Simulation summary

crystal & symmetry & theory & result \\
\hline
Sc2PtAl4Si2 & I4/mmm & SevenNet-0 (machine-learned potential) & shear modulus (Hill average) 25.98 GPa; Young's modulus (Hill average) 72.06 GPa; elastic constant C11 140.7 GPa; elastic constant C12 78.97 GPa; elastic constant C13 94.18 GPa; elastic constant C33 140.3 GPa \\
Pd2CuGe & Fm-3m & SevenNet-l3i5 (machine-learned potential) & shear modulus (Hill average) 14.83 GPa; Young's modulus (Hill average) 43.03 GPa; elastic constant C11 145.8 GPa; elastic constant C12 144.8 GPa; elastic constant C44 46.95 GPa; Poisson's ratio (Hill average) 0.451 \\